non-crystalline HfO2 carrying 6.7 fluorine atoms per nm² of surface, surface Hf atom (bonded to F and 5 O, and to O of the adsorbate; 3.3 Å below the adsorbate-free surface's top heavy atom) beside reacted acetic acid (split into C2H3O2 (on Hf) and H (on O)), coverage 0.84 per nm²
functional: HSE06 ΔSCF on r2SCAN+rVV10 geometries
remark: its lab check passed, but had no case like this; one small patch, and a learned potential made the glass; the surface is metastable, as it has a lower form; other products may be lower; less sure for a transition metal in a compound
Hf 4f7/2 relative binding energy (substrate line set to zero): 0.31 eV